First-principles data

With rev-vdW-DF2//r2SCAN+rVV10, we obtain for the etch step (*Si)2SiCl2 + HCl(g) → (*Si)SiCl3 + *SiH (HCl breaking the Si-Si back bond; once the site has reacted with 1 HCl) on Si(100)-(2×1) surface with every surface dimer terminated by one H per atom (1.18 nm² cell) (remark: r2SCAN+rVV10 missed its lab check on barriers; a higher saddle may lie on the way; a lower path may exist; other bonds change too) an activation barrier (from the adsorbed state) of 1.73 eV, a transition-state energy (relative to the separated reactants) of 1.55 eV and a reverse barrier (from an intermediate) of 1.27 eV.

With PBEsol ΔSCF on r2SCAN geometries, we obtain for Ge on Ga's site next to interstitial O in beta-Ga2O3 (space group C2/m) (charge +1, on the Ga site with 6 O at 1.94 to 2.08 Å and the O site with 3 Ga at 1.84 to 1.94 Å, atom: O with 1 O at 1.43 Å and 2 Ga at 1.87 to 1.93 Å, bonded to the defect's own O) (remark: such values missed their lab check) a core-level O 1s binding-energy shift (relative to the same site in the perfect crystal) of 2.44 eV and a core-level O 1s binding-energy shift (relative to the mean over O's sites in the perfect crystal) of 2.23 eV.

With harmonic transition-state theory on RPBE//rev-vdW-DF2, we obtain for the reaction C2* → 2 C* on Si-terminated MnP-type RhSi(011) (axes b < a < c) (remark: the surface itself rearranges) a log10 of the forward rate constant in s⁻¹ (200 °C) of -15.2, a log10 of the forward rate constant in s⁻¹ (300 °C) of -10.3, a log10 of the forward rate constant in s⁻¹ (400 °C) of -6.8 and a log10 of the backward rate constant in s⁻¹ (300 °C, per site at unit coverages) of 0.8.

With scalar-relativistic LDA, we obtain for the chlorine–arsenic neutral-atom pair in isolation (lowest electronic state found, classical scattering by the repulsive part of the potential, by centre-of-mass energy) (remark: not checked against measurements) a momentum-transfer cross section (at 100 eV) of 3.62 Å², a momentum-transfer cross section (at 300 eV) of 2.11 Å², a momentum-transfer cross section (at 1000 eV) of 1.05 Å² and a momentum-transfer cross section (at 3000 eV) of 0.505 Å².

With PBEsol on HSE06 geometries, we obtain for a nitrogen dopant on an oxygen site in InGaZnO4 (space group P2/m, monoclinic) (Ga and Zn ordered in rows, charge +1, spin 1, on the O site with 2 Ga and 2 Zn at a mean 1.99 Å, about Cs symmetry, nucleus: Ga with 4 O at 1.87 to 2.19 Å and 1 N at 1.95 Å, 1.95 Å from the atom with the most spin) (remark: this charge is never the stable one; the isotropic part lacks core polarization) an isotropic ⁶⁹Ga hyperfine coupling a of -81.8 MHz and an axial ⁶⁹Ga hyperfine coupling b (A∥ = a + 2b) of 0.81 MHz.

With r2SCAN+rVV10, we obtain for monolayer MoS2 with an adsorbed Ru_2 cluster (lowest form found, unreacted with the surface) (remark: this method missed its lab check; a much lower form may have been missed; rests on an intact structure that is metastable against reacting with the surface) a binding energy per atom against isolated adatoms (positive if bound) of 0.39 eV, an energy to detach one atom as an isolated adatom of 0.78 eV, an energy per atom relative to the bulk metal of 3.44 eV and a binding energy per atom against free atoms (positive if bound) of 3.23 eV.

With ωB97M-V//ωB97X-D3(BJ), we obtain for the gas-phase dissociation MoCl4(NCMe)⁻ → MoCl3(NCMe) + Cl⁻ (NCMe: acetonitrile) (remark: not checked against measurements) a dissociation energy at 0 K of 2.34 eV.

Calculations on Zr5Sn3S (space group P63/mcm, hexagonal) (r2SCAN structure) with LAK + Boltzmann transport with a constant relaxation time (remark: the same calculation in r2SCAN missed its lab check on Hall coefficients for a constant mean free path; a component's sign depends on the scattering that is assumed; so anisotropic that a polycrystal's value can lie far from the mean) yield an ordinary weak-field Hall coefficient at 295 K (negative if electron-like) (field along a) of 6.70 ×10⁻¹⁰ m³/C, an ordinary weak-field Hall coefficient at 295 K (negative if electron-like) (field along c) of 0.911 ×10⁻¹⁰ m³/C and an ordinary weak-field Hall coefficient at 295 K (negative if electron-like) (averaged over directions) of 4.77 ×10⁻¹⁰ m³/C.